Simulation summary

ordered Sn0.2Si0.8C (I-4)
functional: PBE+D3
calculated direct gap E_g,dir: 2.139 eV

LaLuAl2O6 (Pm)
functional: DFT-PBE
calculated direct gap E_g,dir: 2.361 eV

YAl3N4 (Cmmm), (001) biaxial strain, ε = +1.5%
functional: GW (G0W0@PBE)
calculated direct gap E_g,dir: 2.639 eV

ScAlO3 (R3c)
functional: hybrid DFT (HSE06)
calculated direct gap E_g,dir: 6.851 eV

BaZrO2I2 (P4mm)
functional: HSE06@PBE
calculated direct gap E_g,dir: 3.127 eV

KBiTe2 (R-3m), (0001) biaxial strain, ε = +0.8%
functional: HSE06@PBE
calculated direct gap E_g,dir: 1.736 eV

BaHfO2S (P4/mmm), using the PbHfO2S cell parameters
functional: DFT-PBE
calculated direct gap E_g,dir: 2.507 eV

SiC (P3m1)
functional: HSEsol
calculated direct gap E_g,dir: 3.839 eV
expt.: SiC (3C, F-43m): smallest direct gap 6.0 eV (298 K)

Mg4SnGeSi2N8 (P1)
functional: HSE06@PBE
calculated direct gap E_g,dir: 4.297 eV

Pb2ZnS3 (P3m1)
functional: GW (G0W0@LDA)
calculated direct gap E_g,dir: 2.373 eV

CsPbBr3 (Amm2), uniaxially strained by +2.4% along [010], zero transverse strain
functional: HSE06@PBE
calculated direct gap E_g,dir: 2.409 eV

ordered Ge0.125Si0.875 (P-43m)
functional: GW (G0W0@PBE)
calculated direct gap E_g,dir: 0.845 eV